Task: estimate the r²SCAN+rVV10 result for fluorinated MgO(111), with 13.1 bridging F per nm², after adsorbing 8.7 HF per nm² (0.92 nm² cell) (remark: a rebuilt layer, which a real surface needn't reach; from a provisional projection).
Answer: mean ICOHP prior to modification of the retained back-bonds to F and O neighbours, for surface Mg later bound to 1 newly introduced F -1.35 eV and modified-surface average ICOHP of uncleaved back bonds to fluorine and oxygen, for surface magnesium bound to 1 of the introduced fluorine atoms -1.36 eV